HISS run on a Si vacancy near the interface of SiO2 on 4H-SiC(1-100), 1.1 Å into the 4H-SiC from interface 2, at a site bonded to 3 C + 1 O (remark: one site in one model; the defect moves or rebonds away from this site; the same calculation in HSE06 missed its lab check) finished: ε(+2/+1) − E_VBM, 4H-SiC = 1.55 eV, ε(+1/0) − E_VBM, 4H-SiC = 2.08 eV